{"compound": "L12 Pd3Sc", "space_group": "Pm-3m", "method": "PET-OMat-S (machine-learned potential)", "remark": "without LO-TO splitting", "highest zone-center phonon frequency [cm-1]": 196}
{"compound": "intermetallic MgPbSn", "space_group": "Fmmm", "method": "DFT-LDA", "formation energy [eV/atom]": -0.05}
{"compound": "KNbO3 (potassium niobium oxide)", "space_group": "Amm2", "system": "+2% [100] uniaxial strain", "method": "GW (G0W0 from LDA)", "calculated band gap [eV]": 3.48}
{"compound": "Ca2CuFeO4 (calcium copper iron oxide)", "space_group": "P4/mmm", "system": "(001)-plane biaxial strain: +3.6%", "method": "SevenNet-l3i5 (machine-learned potential)", "energy relative to the unstrained cell [meV/atom]": 36.44, "mean in-plane stress, positive in tension [GPa]": 12.58}
{"compound": "intermetallic NiAuMg2", "space_group": "P4/mmm", "system": "(110)-plane biaxial strain: -1%", "method": "revPBE", "density of states within about 0.2 eV of the Fermi level [states/eV per atom]": 0.433, "mean Fermi velocity [10⁵ m/s]": 6.811}
{"compound": "TiNbC2 (titanium niobium carbide)", "space_group": "P4/mmm", "method": "DFT (PBEsol)", "density of states within about 0.2 eV of the Fermi level [states/eV per atom]": 0.317, "mean Fermi velocity [10⁵ m/s]": 6.305, "shear modulus (Hill average) [GPa]": 213.2, "Young's modulus (Hill average) [GPa]": 515.7, "elastic constant C11 [GPa]": 570.0, "elastic constant C12 [GPa]": 194.1}
{"compound": "CuFePt2F12 (copper iron platinum fluoride)", "space_group": "P-1", "system": "-0.75% [100] uniaxial strain", "method": "MACE-MPA-0 (machine-learned potential)", "energy relative to the unstrained cell [meV/atom]": 0.096, "uniaxial stress, positive in tension [GPa]": -0.295}
{"compound": "FeBiLaScO6", "space_group": "R3", "system": "(0001)-plane biaxial strain: +2.4%", "method": "HSE06 hybrid DFT", "calculated band gap [eV]": 3.35}
{"compound": "Ba3HfTi2O9", "space_group": "P4/mmm", "system": "at 9 GPa", "method": "DFT (PBEsol)", "lattice constant a [Å]": 3.994, "lattice constant c [Å]": 11.89, "density [g/cm³]": 7.266, "mean distance to the nearest neighbour [Å]": 2.131, "shortest distance from O to its first shell of neighbours [Å]": 1.924, "longest distance from O to its first shell of neighbours [Å]": 2.079}
{"compound": "TiSiC2", "space_group": "R3m", "method": "PET-OMat-S (machine-learned potential)", "bulk modulus [GPa]": 172}
{"compound": "Al4P2NSb", "space_group": "Pmm2", "method": "PET-OMAD-S (machine-learned potential)", "volume [Å³/atom]": 18.8}
{"compound": "SiGe5Sb8", "space_group": "Pm", "method": "DFT-LDA", "density of states within about 0.4 eV of the Fermi level [states/eV per atom]": 0.328}
{"compound": "Al3PAs2", "space_group": "P3m1", "method": "DFT (PBEsol)", "hole mass (harmonic mean over directions) [m_e]": 0.269, "shear modulus (Hill average) [GPa]": 41.55, "Young's modulus (Hill average) [GPa]": 105.6, "elastic constant C11 [GPa]": 140.4, "elastic constant C12 [GPa]": 49.43}
{"compound": "intermetallic K4AgAuBi2", "space_group": "C2/m", "system": "(100)-plane biaxial strain: -1%", "method": "PBE+D3(BJ)", "hole mass (harmonic mean over directions) [m_e]": 1.406, "energy relative to the unstrained cell [meV/atom]": 0.626, "mean in-plane stress, positive in tension [GPa]": -0.303}
{"compound": "PdSe", "space_group": "P42/m", "method": "MACE-MPA-0 (machine-learned potential)", "shear modulus (Hill average) [GPa]": 23.36, "Young's modulus (Hill average) [GPa]": 64.31, "elastic constant C11 [GPa]": 115.0, "elastic constant C12 [GPa]": 70.69, "elastic constant C13 [GPa]": 68.87, "elastic constant C33 [GPa]": 138.3}
{"compound": "GaCu2InO4 (gallium copper indium oxide)", "space_group": "P2/m", "method": "DFT (PBE)", "mean distance from the Ga site to its 6 nearest neighbours [Å]": 2.053}
{"compound": "GaInNAs", "space_group": "Pmm2", "method": "PET-OMat-S (machine-learned potential)", "bulk modulus [GPa]": 79}
{"compound": "intermetallic Au10SnBi", "space_group": "C2", "system": "under uniaxial strain of +1.6% in the [100] direction, other dimensions fixed", "method": "MACE-MPA-0 (machine-learned potential)", "energy relative to the unstrained cell [meV/atom]": 1.856, "uniaxial stress, positive in tension [GPa]": 1.834}
{"compound": "Al4P3As", "space_group": "I-42m", "method": "GFN1-xTB (tight binding)", "elastic constant C44 [GPa]": 47.69, "Poisson's ratio (Hill average)": 0.279, "Vickers hardness (empirical estimate) [GPa]": 5.433, "longitudinal speed of sound in a polycrystal [km/s]": 6.631, "transverse speed of sound in a polycrystal [km/s]": 3.670, "elastic Debye temperature [K]": 438.3}
{"compound": "Ta5Al2C3 (tantalum aluminum carbide)", "space_group": "R-3m", "method": "PET-OMat-S (machine-learned potential)", "formation energy [eV/atom]": -0.58}
{"compound": "intermetallic TaNb3W4Mo4", "space_group": "Cm", "system": "-3% [100] uniaxial strain", "method": "DFT (PBE)", "lattice constant a [Å]": 8.839, "lattice constant b [Å]": 6.469, "lattice constant c [Å]": 7.239, "density [g/cm³]": 13.30, "mean distance to the nearest neighbour [Å]": 2.736, "shortest distance from Ta to its first shell of neighbours [Å]": 2.738}
{"compound": "Hf3ZrO8 (hafnium zirconium oxide)", "space_group": "Amm2", "system": "-1.6% [100] uniaxial strain", "method": "HSE06@PBE", "calculated smallest direct gap [eV]": 6.444}
{"compound": "NaCuSe", "space_group": "P4/nmm", "system": "+1.6% biaxial strain in the (110) plane", "method": "DFT (PBE)", "remark": "without LO-TO splitting", "highest zone-center phonon frequency [cm-1]": 182}
{"compound": "Ga3N2P", "space_group": "P3m1", "method": "PET-OMat-S (machine-learned potential)", "volume [Å³/atom]": 14.4}